DFT results

| compound | system | functional | remark | result |
|---|---|---|---|---|
| the gas-phase reaction Al(NEtMe)3 + H2O → Al(NEtMe)2(OH) + HNEtMe | - | r2SCAN-D4//PBE0-D3(BJ) | not checked against measurements; the saddle lies below the separated products; the reactants first form a complex; the barrier from the reactants' complex may be much higher | one-step barrier height in enthalpy at 298 K with respect to the free reactants -66.1 kJ mol⁻¹ |
| the gas-phase reaction HfCp2Cl2 + cyclo[NHSiH2NHSiH2] → Hf(cyclo[NSiH2NHSiH2])Cp2Cl + HCl | second reactant: a molecular model of a silazane ring of two Si; surface modeled: silicon nitride | PW6B95-D3(BJ)//ωB97X-D3(BJ) | not checked against measurements; the saddle lies below the separated products; a structure keeps a stray imaginary mode | activation enthalpy at 298 K relative to the separated reactants on the singlet surface 26.8 kJ mol⁻¹ |
| oxidative addition Co(CO)3(g) + SiH2Cl2(g) → Co(SiH2Cl)Cl(CO)3(g) | - | PW6B95-D3(BJ)//ωB97X-D3(BJ) | the same calculation in ωB97M-V missed its lab check on activation energies | H(TS) − H(separated reactants) at 298 K on the doublet (S = 1/2) surface 3.7 kJ mol⁻¹ |
| gas-phase oxidative addition Ru(C2H5)Cp(CO) + SiH2Cl2 → RuH(SiHCl2)(C2H5)Cp(CO) | - | ωB97M-V//ωB97X-D3(BJ) | this method missed its lab check on activation energies | activation enthalpy at 298 K relative to the separated reactants on the singlet surface 40.5 kJ mol⁻¹ |
| gas-phase reaction MoOF4 + C6H5OH → Mo(OC6H5)(OH)F4 | second reactant: a molecular model of a phenolic hydroxyl; surface modeled: an oxidised carbon mask, or a resist | r2SCAN-D4//ωB97X-D3(BJ) (ωB97X-V for some structures) | not checked against measurements | activation enthalpy at 298 K relative to the separated reactants on the singlet surface 66.7 kJ mol⁻¹ |
| the gas-phase abstraction Al(CH3)3 + OH → Al(CH2)(CH3)2 + H2O | - | CCSD(T)//ωB97X-D3(BJ) | the same calculation in ωB97M-V missed its lab check on activation energies; the saddle lies below the separated products | H(TS) − H(separated reactants) at 298 K on the doublet (S = 1/2) surface -106.4 kJ mol⁻¹ |
| gas-phase reaction Al(CH3CH(CH2)CH3)2(CH3) → AlH(CH3CH(CH2)CH3)(CH3) + CH3C(CH2)CH3 | - | optB88-vdW//PBE0-D3(BJ) | the same calculation in ωB97M-V missed its lab check on main-group barriers; the saddle lies below the separated products | activation enthalpy ΔH‡ at 298 K, one step 82.2 kJ mol⁻¹ |
| gas-phase reaction P(NEt2)3 → P(NHEt)(NEt2)2 + C2H4 | - | ωB97M(2)//PBE0-D3(BJ) | not checked against measurements | ΔH‡_298K for a single step 284.9 kJ mol⁻¹ |